Computed values

Calculations on an O atom (bonded to 4 Zn; 3.55 Å from the defect) at interstitial H (charge +1; as a hydroxyl; nearest metals Zn at 2.5 Å, Ga at 2.5 Å, Zn at 2.5 Å, Zn at 2.6 Å and Zn at 2.7 Å) in amorphous Ga-Zn oxide (Ga:Zn = 1:5) with LAK on r2SCAN geometries (remark: such values missed their lab check; a learned potential made the glass) yield a nuclear quadrupole coupling constant C_Q of ¹⁷O of -1.92 MHz.
Calculations on an O atom (bonded to 3 Ga; 3.99 Å from the defect) at an O vacancy holding one H (charge -1; as H on metal; the missing O was bonded to 3 Ga; nearest metals Ga at 1.6 Å, Ga at 1.9 Å, Ga at 2.1 Å, Ga at 3.2 Å and Ga at 3.4 Å) in non-crystalline Ga2O3 with HSE06 on r2SCAN geometries (remark: such values missed their lab check; a learned potential made the glass; metals trap two of the electrons) yield a nuclear quadrupole coupling constant C_Q of ¹⁷O of 4.46 MHz.
Calculations on an O atom (bonded to 1 In, 2 Ga and 1 Zn; 3.21 Å from the defect) at an O vacancy (charge 0; the missing O was bonded to 1 In and 2 Zn; nearest metals Zn at 1.6 Å, Zn at 1.6 Å, In at 2.1 Å, Zn at 2.8 Å and In at 3.0 Å) in amorphous mixed oxide of indium, gallium and zinc in the atomic proportions 1:1:2 with DFT (r2SCAN) (remark: such values missed their lab check; a learned potential made the glass) yield a nuclear quadrupole coupling constant C_Q of ¹⁷O of 1.99 MHz and an asymmetry parameter of the nuclear quadrupole interaction of 0.43.
With DFT (r2SCAN), we obtain for an O atom (bonded to 2 In and 1 Zn; 3.11 Å from the defect) at an O vacancy holding one H (charge -1; as H on metal; the missing O was bonded to 2 In and 1 Ga; nearest metals In at 2.0 Å, Ga at 2.2 Å, In at 2.3 Å, In at 3.4 Å and Ga at 3.6 Å) in amorphous mixed oxide of indium, gallium and zinc in the atomic proportions 3:1:1 (remark: such values missed their lab check; a learned potential made the glass; metals trap two of the electrons, and in HSE06 such forms are almost never as stable as charge +1) a nuclear quadrupole coupling constant C_Q of ¹⁷O of 4.36 MHz and an asymmetry parameter of the nuclear quadrupole interaction of 0.69.
With LAK on r2SCAN geometries, we obtain for an O atom (bonded to 1 In, 2 Ga and 1 Zn; 3.79 Å from the defect) at interstitial H (charge -1; as H on metal; nearest metals In at 1.7 Å, In at 3.0 Å, Ga at 3.1 Å, Ga at 3.3 Å and Ga at 3.6 Å) in amorphous mixed oxide of indium, gallium and zinc in the atomic proportions 2:3:1 (remark: such values missed their lab check; a learned potential made the glass; usually not the lowest form at this charge) a nuclear quadrupole coupling constant C_Q of ¹⁷O of 2.84 MHz.
With DFT (r2SCAN), we obtain for an O atom (bonded to 3 Ga; 3.99 Å from the defect) (the higher in coupling of 2 such) at interstitial H (charge +1; as a hydroxyl; nearest metals Ga at 2.3 Å, Ga at 2.4 Å, Ga at 2.5 Å, Ga at 2.6 Å and Ga at 3.4 Å) in amorphous Ga-Zn oxide (Ga:Zn = 5:1) (remark: such values missed their lab check; a learned potential made the glass; includes a lasting rearrangement of the glass) a nuclear quadrupole coupling constant C_Q of ¹⁷O of 5.65 MHz and an asymmetry parameter of the nuclear quadrupole interaction of 0.22.
Calculations on an O atom (bonded to 2 In and 1 Zn; to 3 In and 1 Zn without the defect; 2.84 Å from the defect) at an O vacancy (charge +2; the missing O was bonded to 1 In and 2 Zn; nearest metals In at 2.2 Å, Zn at 2.7 Å, Zn at 2.8 Å, Zn at 2.8 Å and Zn at 3.0 Å) in amorphous In-Ga-Zn oxide (In:Ga:Zn = 5:1:6) with HSE06 on r2SCAN geometries (remark: such values missed their lab check; a learned potential made the glass; includes a lasting rearrangement of the glass) yield a nuclear quadrupole coupling constant C_Q of ¹⁷O of 2.89 MHz.
Calculations on an O atom (bonded to 3 Ga at 1.86 to 1.89 Å) in a-GaZnO (Ga:Zn = 1:1) (quenched structure 8, no defects) with r2SCAN with semicore states (remark: such values missed their lab check; a learned potential made the glass) yield a nuclear quadrupole coupling constant C_Q of ¹⁷O of 5.44 MHz.
Calculations on an O atom (bonded to 1 In, 1 Ga and 2 Zn; 2.60 Å from the defect) at an O vacancy (charge +2; the missing O was bonded to 1 In and 3 Zn; nearest metals Zn at 2.0 Å, Zn at 2.0 Å, In at 2.4 Å, Zn at 2.5 Å and Zn at 2.9 Å) in amorphous mixed oxide of indium, gallium and zinc in the atomic proportions 1:3:6 with HSE06 on r2SCAN geometries (remark: such values missed their lab check; a learned potential made the glass) yield a nuclear quadrupole coupling constant C_Q of ¹⁷O of -2.30 MHz.
Calculations on an O atom (bonded to 3 Ga at 1.83 to 1.91 Å) in a-GaZnO (Ga:Zn = 2:1) (quenched structure 7, no defects) with LAK on r2SCAN geometries (remark: such values missed their lab check; a learned potential made the glass) yield a nuclear quadrupole coupling constant C_Q of ¹⁷O of 5.39 MHz.
With HSE06 on r2SCAN geometries, we obtain for an O atom (bonded to 3 Ga; to 3 Ga and 1 Zn without the defect; 1.74 Å from the defect) at interstitial H (charge +1; as a hydroxyl; nearest metals Zn at 2.5 Å, Ga at 2.6 Å, In at 2.6 Å, Ga at 2.8 Å and Ga at 2.8 Å) in amorphous mixed oxide of indium, gallium and zinc in the atomic proportions 1:4:1 (remark: such values missed their lab check; a learned potential made the glass; includes a lasting rearrangement of the glass) a nuclear quadrupole coupling constant C_Q of ¹⁷O of -4.06 MHz.
With HSE06 on r2SCAN geometries, we obtain for an O atom (neighbours Zn at 1.90 Å (which has 4 O), Zn at 1.92 Å (4 O), Zn at 2.00 Å (3 O), Zn at 2.00 Å (4 O); 2.61 Å from the defect) at an O vacancy (charge 0; the missing O was bonded to 4 Zn; nearest metals Zn at 1.6 Å, Zn at 1.7 Å, Zn at 1.8 Å, Zn at 2.5 Å and In at 3.0 Å) in amorphous In-Zn oxide (In:Zn = 1:5) (remark: such values missed their lab check; a learned potential made the glass; it may ionize in a larger cell) a nuclear quadrupole coupling constant C_Q of ¹⁷O of -1.36 MHz and an asymmetry parameter of the nuclear quadrupole interaction of 0.81.